{"compound": "LaYTeSe", "space_group": "R3m", "method": "r2SCAN+rVV10", "modulus of rigidity (G) [GPa]": 37.5, "E [GPa]": 95.5, "Poisson coefficient": 0.27, "density ρ [g/cm3]": 6.30, "bulk modulus −V(∂P/∂V) [GPa]": 69.6, "universal anisotropy index A^U": 0.86}
{"compound": "BiAuPd3", "space_group": "P21/m, #11", "method": "r2SCAN", "unscreened intraband plasma energy [eV]": 4.58, "minimum Drude plasma frequency over polarization directions [eV]": 4.12, "quasi-static Q_LSPR (−ε_1/ε_2) at 633 nm": 0.34, "solar absorptance of an opaque sample [%]": 36, "visible light transmission (VLT) through a 10 nm film [%]": 26, "width of the hyperbolic region [eV]": 0.00}